| Crystal | Symmetry | Case | Method | Remark | Result |
|---|---|---|---|---|---|
| In-Zn-O in the amorphous phase (In:Zn at. ratio 1:1) | - | O atom (bonded to 3 In and 1 Zn; 2.95 Å from the defect) at an O vacancy holding two H (charge +2; as one H on metal and a hydroxyl; the missing O was bonded to 4 In; nearest metals In at 2.0 Å, In at 2.1 Å, In at 2.4 Å, In at 2.6 Å and In at 3.5 Å) | LAK on r2SCAN geometries | such values missed their lab check; a learned potential made the glass | NQCC C_Q for ¹⁷O 1.05 MHz |
| InGaZnO4 in a low-density amorphous state at 5.24 g/cm³ | - | O atom (bonded to 2 Ga and 1 Zn; 3.22 Å from the defect) at an O vacancy (charge 0; the missing O was bonded to 1 Ga and 2 Zn; nearest metals Zn at 1.4 Å, Zn at 1.6 Å, Ga at 1.6 Å, Zn at 3.5 Å and Ga at 3.6 Å) | r2SCAN | such values missed their lab check; a learned potential made the glass | NQCC C_Q for ¹⁷O 3.61 MHz; η_Q 0.38 |
| amorphous SiO2 with 4.1 OH per nm² | - | intact adsorbed SiMe3(NEt2), coverage 0.69 per nm² | r2SCAN on r2SCAN+rVV10 geometries | one small patch, and a learned potential made the glass; the surface is metastable, as it has a lower form; at best metastable, as a reacted form is lower | change in vacuum level on adsorption (after minus before) -0.64 eV |
| diamond cubic Si | Fd-3m | H_i-Fe_i pair, charge +2, Cs symmetry, local vibrational mode: the only one found about its light atoms, an asymmetric Si-H-Si stretch | PBEsol at r2SCAN's lattice | further local modes may be missing; rough, as the stretch pulls hard on its neighbours | harmonic vibrational frequency (64-site supercell, single k-point) 1936 cm⁻¹ |
| hydroxylated monoclinic ZrO2(-111), with 4.5 bridging OH per nm² | - | reaction MoCl5 → MoCl4* + Cl* at a full inhibitor layer of (dimethylamino)trimethylsilane (bound by SiMe3(NMe2) + H* → SiC3H9* + C2H7N; 3.0 per nm²), less one molecule per cell,, 1.33 nm² cell | r2SCAN+rVV10 | not checked against measurements | transition-state level, with the zero of energy at the separated reactants -1.48 eV; E_a from the adsorbed state 0.47 eV; shift of the transition-state energy by the inhibitor, inhibited less uninhibited surface, each at its best site 1.45 eV |
| the aqueous cleavage of the Si-O bond of Si(OH)3-OAl(OH)2(H2O) (a cluster model of a silicate of Al) by water (helped by H3PO4) | - | 3 further explicit waters, etchant at 1 mol/L, associative path | PBE0-D3(BJ)/SMD//B3LYP-D4 | this method missed its lab check; includes the metal's uptake of water; the metal may hold too few waters; forms with a further bridge, which can be much lower, were left out | G_rel of the reactant complex (RC) at 25 °C, with the infinitely separated reactants set to zero -31.9 kJ mol⁻¹; Gibbs free energy of the first transition state (Si-O bond formation) relative to the separated reactants at 25 °C 38.3 kJ mol⁻¹; G_rel of the 1st intermediate (adduct, T = 25 °C, referenced to separated reactants) 35.8 kJ mol⁻¹; free energy of intermediate 2 (an adduct) with respect to the isolated reactants at 25 °C 43.7 kJ mol⁻¹; G(TS3, H transfer) − G(isolated reactants) at 25 °C 43.4 kJ mol⁻¹; Gibbs free energy of the third intermediate (adduct) relative to the separated reactants at 25 °C 43.6 kJ mol⁻¹ |
| gas-phase reaction CoCp(cod) + H2 → CoH(cod) + CpH | - | cod: 1,5-cyclooctadiene | r2SCAN-D4//PBE0-D3(BJ) | not checked against measurements; the saddle lies below the separated products; the products need a change of spin; oxidative addition wasn't searched | single-step enthalpy of the transition state relative to separated reactants at 298 K 215.1 kJ mol⁻¹ |
| clean TiN(100) | - | reaction MoO2Cl2 → MoO2Cl* + Cl* at a full inhibitor layer of bis(dimethylamino)dimethylsilane (bound by SiMe2(NMe2)2 → SiC4H12N* + C2H6N*; 1.1 per nm²), less one molecule per cell,, 1.78 nm² supercell, gas pressure 10 Pa | transition-state theory on optB88-vdW//r2SCAN+rVV10 | not checked against measurements; its electronic state is in doubt; the product can fall back, so it assumes a further step that takes 1 s; with estimated vibrations | log10 of the net turnover frequency in s⁻¹ at 250 °C, neglecting competing reactions -4.9; log10 of the net turnover frequency in s⁻¹ at 400 °C, neglecting competing reactions -3.6; log10 of the net turnover frequency in s⁻¹ at 550 °C, neglecting competing reactions -2.7 |
| Ge(100)-(2×1) with one OH and one H coadsorbed on each dimer in a non-alternating arrangement along the row | - | Hf atom (in Cl3Hf; bonded to 3 Cl, and to 2 O of the surface) of the adsorbed product of the step O-H* + HfCl4 → O-HfCl3* + HCl, adsorbed at an areal density of 0.78/nm² | r2SCAN on r2SCAN+rVV10 geometries | the product may have lower forms; less sure, as electrons probably drifted into a level that the hole pulls down | Bader charge of Hf with the core hole (hole charge included) 2.47 e; increase in the adsorbate's Bader electron population with the core hole (an overestimate of the charge transfer) 0.43 |
| gaseous Mo(EtCp)(CO)2 | - | name: dicarbonyl(ethylcyclopentadienyl)molybdenum | PBE0-D3(BJ)//ωB97X-D3(BJ) | not checked against measurements | VEA 1.33 eV; electron affinity (adiabatic) 1.57 eV; VDE of the anion 1.87 eV |
| gas-phase reaction ZnMe(NCO) → ZnMe + NCO | - | - | a collision-limit estimate on ωB97M-V//PBE0-D3(BJ) | not checked against measurements | upper bound on log10(k∞/s⁻¹) at 200 °C -31.4; upper bound on log10(k∞/s⁻¹) at 300 °C -22.8; upper bound on log10(k∞/s⁻¹) at 400 °C -16.8 |
| gas-phase dissociative ionization e⁻ + iPrCpH → iPrCp + H⁺ + 2 e⁻ | - | parent molecule: 1-isopropylcyclopentadiene | CCSD(T)//ωB97X-D3(BJ) | - | 0 K thermochemical threshold energy 17.06 eV |